Calculated properties

According to LAK on r2SCAN geometries, a Zn atom (bonded to 5 O; to 4 O without the defect; 2.74 Å from the defect) at interstitial H (charge -1; as a hydroxyl; nearest metals Zn at 2.5 Å, Zn at 2.5 Å, Zn at 2.7 Å, Zn at 3.2 Å and Zn at 3.6 Å) in low-density amorphous InGaZnO₄ (5.53 g/cm³) (remark: such values missed their lab check; a learned potential made the glass; it may ionize in a larger cell; metals trap two of the electrons, and in HSE06 such forms are almost never as stable as charge +1; includes a lasting rearrangement of the glass) has a C_Q(⁶⁷Zn) of -15.3 MHz.